TaNb2WO8 (Cmm2) by PET-OMAD-S (machine-learned potential) => volume 11.6 Å³/atom
K2LiVS4 (Fddd), +2% biaxial strain in the (001) plane by PBEsol+U => electron effective mass 1.83 m_e
ScAl3O6 (Cm), +2.4% biaxial strain in the (100) plane by rigid-ion Morse (force field) => volume 10.1 Å³/atom
ordered W0.5Mo0.5Te2, 2D form by PET-OMAD-S (machine-learned potential) => mean in-plane Young's modulus of the sheet 87.37 N/m
tetragonal O6RuSr2Ti (I4/m, #87), (001) plane strained biaxially by +2.4% by PBE => density of states within about 0.2 eV of the Fermi level 0.240 states/eV per atom, spin polarisation near the Fermi level -85.46 %, largest spin moment on one atom 1.057 μB, energy relative to the unstrained cell 12.76 meV/atom, mean in-plane stress, positive in tension 6.887 GPa
LiAgSbNi3O8 (R3m) by PBEsol => formation energy -1.06 eV/atom
monoclinic CrH2InO4 (Pm, #6) by MACE-MPA-0 (machine-learned potential) => volume 9.2 Å³/atom
TaNbN2 (P-6m2) by PET-OMat-S (machine-learned potential) (remark: without LO-TO splitting) => highest zone-center phonon 634 cm-1
tetragonal CaO6PbTi2 (P4/mmm, #123) by PBE => volume 12.1 Å³/atom
hexagonal MoReSe4 (P-6m2, #187), pressure: 3 GPa by rev-vdW-DF2 => volume 19.1 Å³/atom
tetragonal ordered MgS0.5Se0.5 (P-4m2, #115), uniaxial strain ε = -0.5% along [110] by vdW-DF2 => volume 26.2 Å³/atom
ordered W0.5Mo0.5S2, 2D form, in-plane εxx = εyy = +2.25% by PBE => ionization potential 5.70 eV